DFT results

DFT (LDA) gives 2H-silicon carbide (-2.4% uniaxial strain parallel to [0001]) a ΔE vs. the undeformed cell of 10.59 meV per atom and a uniaxial tensile stress (negative in compression) of -14.11 GPa.
DFT (PBEsol) gives CNNaO in R3m, #160 (ε_biax = -1.2% in the (0001) plane) a ΔE vs. the undeformed cell of 0.701 meV per atom and a direction-averaged in-plane stress σip (positive for tension) of -0.487 GPa.
SevenNet-0 (machine-learned potential) gives ordered Ga₀.₅Al₀.₅P in P4̄m2, #115 (ε_biax = +1% in the (001) plane) a ΔE vs. the undeformed cell of 1.249 meV per atom and a direction-averaged in-plane stress σip (positive for tension) of 0.958 GPa.
DFT (PBEsol) gives Ba2NH in R-3m (+1% biaxial strain in the (0001) plane, other dimensions held) a ΔE vs. the undeformed cell of 1.197 meV per atom and a direction-averaged in-plane stress σip (positive for tension) of 0.967 GPa.
Stillinger-Weber (force field) predicts that wurtzite GaN in P63mc (-1% uniaxial strain along [0001]) has a ΔE vs. the undeformed cell of 1.102 meV per atom and a uniaxial tensile stress (negative in compression) of -3.057 GPa.
DFT (PBEsol) gives alpha-germanium telluride ((112̄0) in-plane biaxial strain of +3%, no out-of-plane cell relaxation) a ΔE vs. the undeformed cell of 14.31 meV per atom and a direction-averaged in-plane stress σip (positive for tension) of 2.671 GPa.
DFT (PBEsol) predicts that cubic lithium antimonide (-2.25% axial strain along [111] at fixed cross-section) has a ΔE vs. the undeformed cell of 2.783 meV per atom and a uniaxial tensile stress (negative in compression) of -2.422 GPa.
PET-MAD-S 1.6 (machine-learned potential) predicts that lithium cyanamide (Li₂CN₂) in I4/mmm, #139 (sheared by +3.6% between the [100] and [001] axes) has a ΔE vs. the undeformed cell of 0.452 meV per atom and a shearing stress of 0.341 GPa.
Tersoff (force field) predicts that gallium arsenide (GaAs) (+2.4% uniaxial strain parallel to [110]) has a ΔE vs. the undeformed cell of 3.753 meV per atom and a uniaxial tensile stress (negative in compression) of 2.164 GPa.
PET-OMAD-S (machine-learned potential) gives ordered Sc₀.₅Ga₀.₅N in R3̄m, #166 (ε_biax = +1% in the (0001) plane) a ΔE vs. the undeformed cell of 3.178 meV per atom and a direction-averaged in-plane stress σip (positive for tension) of 4.840 GPa.
EAM (force field) gives silver (Ag) (sheared by +1.5% between the [110] and [001] axes) a ΔE vs. the undeformed cell of 0.682 meV per atom and a shearing stress of 0.852 GPa.
Vashishta (force field) gives indium phosphide (InP) (+1% uniaxial strain parallel to [111]) a ΔE vs. the undeformed cell of 0.752 meV per atom and a uniaxial tensile stress (negative in compression) of 0.961 GPa.
Vashishta (force field) gives beta-cristobalite silica in I4̄2d, #122 ((001) in-plane biaxial strain of +2%, no out-of-plane cell relaxation) a ΔE vs. the undeformed cell of 1.848 meV per atom and a direction-averaged in-plane stress σip (positive for tension) of 0.983 GPa.
DFT (PBEsol) gives Ga₃NP₂ in I4̄m2, #119 ((001) in-plane biaxial strain of +1.5%, no out-of-plane cell relaxation) a ΔE vs. the undeformed cell of 4.353 meV per atom.
r2SCAN+D3(BJ) gives ordered Mg₀.₅Zn₀.₅O in R3̄m, #166 (ε_biax = +1.5% in the (0001) plane) a ΔE vs. the undeformed cell of 4.804 meV per atom and a direction-averaged in-plane stress σip (positive for tension) of 5.518 GPa.
GFN1-xTB (tight binding) gives AlB₃N₄ in P4̄m2, #115 (ε_biax = -2.25% in the (100) plane) a ΔE vs. the undeformed cell of 16.26 meV per atom and a direction-averaged in-plane stress σip (positive for tension) of -16.74 GPa.